DFT results

| Formula | System | Method | Remark | Lower bound on log10(r_uptake on Ru(0001) / r_uptake on SiOCH) at 250 °C | Lower bound on log10(r_uptake on Ru(0001) / r_uptake on SiOCH) at 350 °C | Upper limit of the log10 uptake-rate ratio Ru(0001)/SiOCH at 250 °C | Upper limit of the log10 uptake-rate ratio Ru(0001)/SiOCH at 350 °C |
|---|---|---|---|---|---|---|---|
| bare Ru(0001) versus methylated amorphous SiO₂ (a model of SiOCH), with 2.8 Si-CH₃ and 1.4 OH per nm² | initial uptake of tricarbonyl(trimethylenemethane)ruthenium after the inhibitor 2,2,6,6-tetramethyl-3,5-heptanedione (enol) (100 Pa; a layer with a one-molecule gap in each cell wherever it stays), precursor partial pressure 10 Pa | transition-state theory on rev-vdW-DF2//r2SCAN+rVV10 (no better than guessing on published processes) | this method missed its lab check on sticking probabilities; first steps on ideal surfaces, not a film's selectivity; one patch of a glass that a learned potential made; the limits are for a further step that takes 1 s or no time; the slab may have a lower form; this approach missed its lab check on selectivity; uptake on Ru(0001) is rough; uptake on SiOCH may be too low | 9.9 | 9.0 | 12.3 | 13.1 |